DFT results

| Compound | Case | Method | Remark | Shortest Mo–Mo bond [Å] | Maximum bond distance r_max(Mo–Mo) [Å] | Mo–C bond length to the adsorbate [Å] |
|---|---|---|---|---|---|---|
| bare Mo(110) surface | surface Mo atom (bonded to 10 Mo, and to C of the adsorbate; level with the adsorbate-free surface's top heavy atom; one of 2 alike) beside the adsorbed product of the step GaMe3 → GaMe2* + Me*, coverage 0.89 per nm² | r²SCAN+rVV10 | the product may have lower forms | 2.66 | 3.17 | 2.41 |